LAK on r²SCAN geometries run on amorphous-phase InGaZnO₄, O atom (bonded to 3 In and 1 Zn; 2.66 Å from the defect) at interstitial H (charge -1; as H on metal; nearest metals Zn at 1.7 Å, In at 1.9 Å, Zn at 2.6 Å, Zn at 3.4 Å and Ga at 3.4 Å) (remark: such values missed their lab check; a learned potential made the glass; usually not the lowest form at this charge) finished: quadrupole coupling C_Q of ¹⁷O = -1.71 MHz
LAK on r²SCAN geometries run on amorphous mixed oxide of indium, gallium and zinc in the atomic proportions 5:1:3, O atom (bonded to 2 In and 2 Zn; 3.31 Å from the defect) at an O vacancy (charge 0; the missing O was bonded to 2 In, 1 Ga and 1 Zn; nearest metals Ga at 1.8 Å, In at 2.1 Å, In at 2.1 Å, Zn at 2.5 Å and Ga at 3.5 Å) (remark: such values missed their lab check; a learned potential made the glass) finished: quadrupole coupling C_Q of ¹⁷O = 3.61 MHz